Simulation summary

Within MACE-MPA-0 (machine-learned potential), P replacing S (site 2 of 3) in Cd$_6$S$_5$Se (P-3m1) (1/15 substitution) is found to have a substitution energy of 1.60 eV.
B substituting for Si (site 4 of 8) in GeSi15 (Amm2) (1 in 30) was studied in WC (remark: doubtful: it includes the strain energy of another functional's geometry), where its substitution energy equals 0.74 eV.